| Compound | Theory | Remark | Ca atom height h relative to the outer atomic plane of the sheet at charge +1 [Å] | Bader charge of the Ca atom in charge state +1 [e] | Total spin magnetisation (q = 0) [μB] | Total spin magnetisation (q = -1) [μB] | Shortest Ca–Se interatomic distance at charge -1 [Å] | Ca atom height h relative to the outer atomic plane of the sheet at charge -1 [Å] |
|---|---|---|---|---|---|---|---|---|
| Ca adatom defect in free-standing monolayer WSe<sub>2</sub> (2H phase) | HSE | such sites, shapes and spins missed their lab check | 2.23 | 1.11 | 0.0 | 1 | 2.86 | 2.13 |